Computed values

Within r²SCAN, a Ca atom occupying a Ga lattice site neighboring a Be atom occupying a Ga lattice site (Ca_Ga–Be_Ga) in β-gallium oxide (space group C2/m) (charge 0, at a 6-fold site of Ga and a 4-fold site of Ga, C1 symmetry, atom: the defect's Be, with 4 O as neighbours) is found to have an ω_E (stiffest axis, all other atoms clamped) of 803 cm^-1, a single-atom vibrational frequency along the axis of intermediate stiffness with all other atoms frozen of 749 cm^-1 and an Einstein wavenumber along the softest principal axis (all other atoms fixed) of 461 cm^-1.
The Se vacancy neighboring a Nb atom occupying a W lattice site (V_Se–Nb_W) in 2H-tungsten diselenide (polytype 2H, measured unit-cell dimensions, charge q = -1) was studied in r²SCAN (remark: such values missed their lab check, which had only other elements), where its average change in tungsten 4f binding energy from its perfect-crystal value for 2 atoms 2.5 Å from the defect center (initial-state approximation) equals -0.47 eV, its average change in selenium 3d binding energy from its perfect-crystal value for 2 atoms 2.6 Å from the defect center (initial-state approximation) equals -0.61 eV, its initial-state Se 3d BE shift vs. pristine bulk (one atom, 2.8 Å from defect center) equals -0.73 eV, its average change in selenium 3d binding energy from its perfect-crystal value for 2 atoms 3.4 Å from the defect center (initial-state approximation) equals -0.36 eV, its average change in tungsten 4f binding energy from its perfect-crystal value for 2 atoms 3.5 Å from the defect center (initial-state approximation) equals -0.39 eV and its average change in selenium 3d binding energy from its perfect-crystal value for 2 atoms 3.6 Å from the defect center (initial-state approximation) equals -0.55 eV.
A Na atom occupying a Mg lattice site neighboring a N atom occupying an O lattice site (Na_Mg–N_O) in magnesium oxide (space group Fm-3m) (charge 0, spin 1, about C2v symmetry, nucleus: Na with 5 O at 2.15 to 2.22 Å and 1 N at 2.24 Å, part of the defect, 2.24 Å from the atom with the most spin) was studied in DD-PBE0 on HSE06 geometries (remark: the isotropic part lacks core polarization), where its isotropic ²³Na HFCC equals 2.95 MHz and its anisotropic ²³Na hyperfine constant b (A∥ = a + 2b) equals 4.77 MHz.
Substitutional In neighboring substitutional Au (In_Si–Au_Si) in diamond cubic silicon (space group Fd-3m) (charge 0, spin 1, about C3v symmetry, nucleus: Au with 3 Si at 2.40 to 2.41 Å and 1 In at 2.75 Å, part of the defect and with the most spin) was studied in HSE06 (remark: the ground state is unsure), where its net unpaired spin inside the atomic Voronoi polyhedron equals 0.307 electrons, its s contribution to the site's PAW-sphere spin magnetisation equals -0.008 electrons, its net p-electron spin within the atom's projector augmented-wave sphere equals 0.162 electrons and its N_d↑ − N_d↓ in the atom's PAW sphere equals 0.054 electrons.
Within GGA-PBEsol, a single Ni adatom on the Zr(0001) surface is found to have a shortest distance to an Zr atom at the transition state of the lowest-barrier hop of 2.49 angstrom, a Δz from the clean surface's topmost atom, at the saddle point of the hop with the lowest activation energy of 1.72 angstrom and an absolute Hirshfeld spin moment of the adatom at the saddle point of the easiest hop of 0.00 μ_B.
A C atom (in C6H18N3Sn; bonded to 3 H and N; one of 6 alike) of reacted Sn(NMe2)4 (split into C6H18N3Sn (on Cu) and C2H6N (on Cu)) on adsorbate-free Cu (111) facet (adsorption density 0.67 nm⁻²) was studied in r²SCAN on r²SCAN+rVV10 geometries (remark: other products may be lower), where its C Bader charge (ground state) equals 0.37 e, its Bader charge of C with the core hole (hole charge included) equals -0.75 e, its increase in the adsorbate's Bader electron population with the core hole (an overestimate of the charge transfer) equals 0.50 and its range (max − min) of C 1s shifts over like atoms in the initial-state approximation equals 0.37 eV.
An O atom (bonded to 2 Ga and 1 Zn; 3.40 Å from the defect) at interstitial H (charge -1; as a hydroxyl; nearest metals Ga at 2.5 Å, In at 2.6 Å, In at 2.7 Å, In at 3.0 Å and In at 3.2 Å) in amorphous In-Ga-Zn oxide (In:Ga:Zn = 2:3:1) was studied in LAK on r²SCAN geometries (remark: such values missed their lab check; a learned potential made the glass; it may ionize in a larger cell; metals trap two of the electrons, and in HSE06 such forms are almost never as stable as charge +1), where its ¹⁷O quadrupole coupling C_Q (eQV_zz/h) equals -4.61 MHz.
the elementary step IrH(PF₃)₄* → Ir(PF₃)₄* + H* on O-covered Ir(111) with 5.0 preadsorbed O atoms per nm² (lateral cell area: 1.61 nm²) was studied in optB88-vdW//rev-vdW-DF2 (remark: the same calculation in rev-vdW-DF2 missed its lab check on clean surfaces' barriers; any barrier to entering the layer is left out; the saddle is mainly another motion than the bond's breaking), where its transition-state energy referenced to the vapour-phase reactant equals -0.41 eV.